| formula | case | theory | remark | result |
|---|---|---|---|---|
| cobalt–CH$_3$C(O)CHC(CH$_2$)O fragment on the Si-terminated CoSi$_2$(111) surface | - | rev-vdW-DF2 | - | longest carbon-oxygen bond length in the adsorbate 1.36 Å; Co-O bond length of the adsorbed species 1.91 Å |
| silicon | F$_\text{i}$–As$_\text{Si}$ center, charge +1, spin 1/2, about Cs symmetry, nucleus: Si with 4 Si at 2.35 to 2.36 Å, 4.4 Å from the atom with the most spin | DD-PBE0 on HSE06 geometries | this charge is never the stable one; probably depends on the cell's size; the isotropic part lacks core polarization | ²⁹Si a$_{iso}$ -24.6 MHz; ²⁹Si dipolar hyperfine coupling T (A∥ = a$_{iso}$ + 2T) -0.17 MHz |
| m-hafnia | V_O, threefold O site, charge +2, no free-carrier scattering, 1e20 defects/cm³, 300 K, relaxation-time approximation | HSE06 (partly with r2SCAN force constants) + T-matrix and Boltzmann transport | the same calculation in r2SCAN missed its lab check on dopants that give free carriers; the defect's scattering is probably a little low; the host's anharmonic force constants fit less well than usual; a lower structure may have been missed; this charge state may not be the stable one | 50% accumulation frequency of the lattice thermal conductivity 2.1 THz; Λ$_{ph}$ at 50% cumulative κ$_{ph}$ 38 nm |
| 4H-silicon carbide | V$_\text{C}$–B$_\text{C}$ center, 4H polytype, charge 0, spin 1/2, on the quasi-cubic site of C and the quasi-cubic site of C, about C1 symmetry, nucleus: B with 4 Si at 1.92 to 1.96 Å, part of the defect, 3.53 Å from the atom with the most spin | HSE06 hybrid DFT | in a test radical the isotropic part was over 25% off the all-electron value | boron-11 hyperfine tensor eigenvalue closest to zero -0.45 MHz; intermediate-magnitude principal value of A(¹¹B) -2.73 MHz; largest-magnitude principal value of the ¹¹B hyperfine tensor -2.87 MHz; core polarisation term of the ¹¹B isotropic HFCC -0.45 MHz |
| InGaZnO4 (R3m) with Ge on 25% of the In sites (3.1×10²¹ cm⁻³) | crystal with Ga and Zn in separate layers, periodic array of neutral dopants, at the undoped r2SCAN lattice, no spin-orbit coupling | LAK on r2SCAN geometries | the same calculation in HSE06 missed its lab check | computed E$_g$(doped) − E$_g$(undoped), taken between host-like band edges -0.369 eV |
| densified amorphous SiO2 | one Cl2 molecule, at one cell's bottleneck, in a ring of 9 Si and 9 O atoms, centred 1.96 Å from the nearest atom of the undisturbed glass, closest contact Cl to O 2.59 Å | transition-state theory on r2SCAN+rVV10 | not checked against measurements; the glass is a bond-switching model; for the intact gas, which may also react with the glass; uncertain by an order of magnitude or more; a real film may be far more permeable | log10 P at 25 °C for that cell (dilute-gas permeability P in mol/(m·s·Pa)) -60.6; log10 P at 200 °C for that cell (dilute-gas permeability P in mol/(m·s·Pa)) -44.3; log10 P at 400 °C for that cell (dilute-gas permeability P in mol/(m·s·Pa)) -36.0; log10 P at 900 °C for that cell (dilute-gas permeability P in mol/(m·s·Pa)) -27.5 |
| CH$_3$ adlayer on the Mo/Si-terminated (110) surface of tetragonal MoSi$_2$ | 1.25 nm² cell | r2SCAN+rVV10//rev-vdW-DF2 | not checked against measurements; the surface itself rearranges; a forced packing, past saturation | average binding energy per adsorbate at 11.2 per nm², with negative meaning bound -1.42 eV; average binding energy per adsorbate at 12.0 per nm², with negative meaning bound -1.22 eV |
| amorphous indium gallium oxide with an atomic In:Ga ratio of 3:1 | O atom (bonded to 4 In; 3.56 Å from the defect) at interstitial H (charge +1; as a hydroxyl; nearest metals In at 2.6 Å, In at 2.7 Å, In at 2.8 Å, Ga at 2.9 Å and In at 3.5 Å) | LAK on r2SCAN geometries | such values missed their lab check; a learned potential made the glass | ¹⁷O quadrupolar coupling constant C_Q 2.68 MHz |
| vapor-phase elimination of atomic Cl from MoF$_2$Cl to give MoF$_2$ | - | ωB97M-V//ωB97X-D3(BJ) | not checked against measurements | bond strength (BDE, 0 K) 4.17 eV |
| monoclinic zirconium dioxide | V$_\text{Zr}$, net spin 1 μB at charge -3 and 0 μB at charge -4 | HISS | one charge is never the lowest (negative U); such values missed their lab check | vertical emission energy for radiative capture of an electron by the defect in charge state -3 1.98 eV; E$_{opt}$ (vertical), electron photoionization to the conduction band from charge -4 5.40 eV |
| non-crystalline In$_2$O$_3$ | O atom (bonded to 4 In; 3.66 Å from the defect) at an O vacancy holding one H (charge +1; as H on metal; the missing O was bonded to 3 In; nearest metals In at 2.3 Å, In at 2.7 Å, In at 2.8 Å, In at 2.8 Å and In at 3.6 Å) | HSE06 on r2SCAN geometries | such values missed their lab check; a learned potential made the glass | ¹⁷O quadrupolar coupling constant C_Q 1.56 MHz |
| rutile-structured TiO$_2$ with 2 aluminum substituted for titanium and 1 missing oxygen atom per 8 formula units | lowest arrangement found, (110) film clamped to the lattice of MoO2, space group P1, the ideal rutile cell's axes a ≤ b, single domain at 0 K and fixed strain | r2SCAN+rVV10 with PBEsol's Born charges and ε∞ | this method missed its lab check; the cell is polar, so this may be a frozen ferroelectric's response; undoped rutile TiO2 comes out much too soft | average static permittivity ⟨ε$_s$⟩ 46.5; static out-of-plane permittivity 62.3; static relative permittivity along the a axis 42.1; b-axis static k value 45.1; zero-frequency relative permittivity for E ∥ c 52.3 |